Simulation summary

Within r²SCAN, monoclinic Cu<sub>2</sub>SnTe<sub>3</sub> (space group Cm) is found to have a DOS near E<sub>F</sub> (about ±0.4 eV) of 0.173 states/eV per atom. Within HSE, the (001) surface plane of monoclinic Ca<sub>3</sub>Pd<sub>4</sub>Bi<sub>2</sub> (space group C2/m) (film thickness 8.9 Å) (remark: doubtful) is found to have an E<sub>vac</sub> − E<sub>F</sub> of 2.5 eV. Within HSE06@PBE, a freestanding sheet of Janus SnSSe (space group P3m1) (1-layer) is found to have a calculated direct band gap of 2.169 eV. The (10-11) surface plane of rhombohedral Fe<sub>6</sub>Ga (space group R-3m) (film thickness 10.2 Å) was studied in GGA-PBEsol, where its surface formation energy equals 2.9 J/m^2. monoclinic iridium monosilicide (IrSi) (space group P2<sub>1</sub>/c) was studied in BEEF-vdW (remark: doubtful: it includes the strain energy of another functional's geometry), where its formation energy from the elements equals -0.6 eV per atom. In the lab, IrSi (Pnma) shows a formation enthalpy of -0.661 eV/atom (298 K). Y<sub>Ba</sub> in monoclinic BaLaF<sub>5</sub> (space group C2/c) (1/6 substitution) was studied in MACE-MPA-0 (machine-learned potential), where its energy of substitution equals 0.8 eV. Within rMS-RPBEl, orthorhombic LiVF<sub>4</sub> (space group Cmmm) (remark: doubtful: it includes the strain energy of another functional's geometry) is found to have a formation energy from the elements of -2.8 eV per atom. Within HSE12s, the (11-20) surface plane of rhombohedral AuIn<sub>4</sub>Sb (space group R-3m) (film thickness 9.2 Å) (remark: doubtful) is found to have a DOS near E<sub>F</sub> (about ±0.2 eV) of 0.301 states/eV per atom. Within SevenNet-l3i5 (machine-learned potential), K3Ba6Bi2SbO3 (space group C2/m) is found to have a transverse elastic wave velocity in the polycrystal of 1.735 km/s and a Debye temperature (elastic) of 181.8 K. Within rev-vdW-DF2, orthorhombic MoSnS<sub>4</sub> (space group Pmmn) is found to have a cell volume per atom of 21 Å3/atom. The (11-20) surface plane of rhombohedral BaMgPdAl (space group R3m) (film thickness 8.9 Å) was studied in r²SCAN, where its E<sub>vac</sub> − E<sub>F</sub> equals 2.9 eV. The (11-20) surface plane of trigonal LaZrNi<sub>2</sub>Ge<sub>2</sub> (space group P-3m1) (film thickness 4.2 Å) was studied in HSE, where its DOS near E<sub>F</sub> (about ±0.2 eV) equals 0.689 states/eV per atom. monoclinic GaAlNAs (space group Cm) was studied in GGA-PBEsol, where its length of lattice vector a equals 13.38 Å, its lattice parameter b equals 3.558 Å and its cell length c equals 8.467 Å. The (001) surface of Ca2Ni (space group Cmcm) (9.9 Å film) was studied in DFT-LDA, where its E<sub>vac</sub> − E<sub>F</sub> equals 2.6 eV. The (101) surface plane of tetragonal NaTlO<sub>2</sub> (space group I4<sub>1</sub>/amd) (film thickness 4.3 Å) was studied in WC, where its conduction band minimum below the vacuum level equals 3.0 eV. Within r2SCAN+D3(BJ), monoclinic As<sub>2</sub>OSe<sub>2</sub> (space group C2/m) is found to have a formation energy from the elements of -0.4 eV per atom.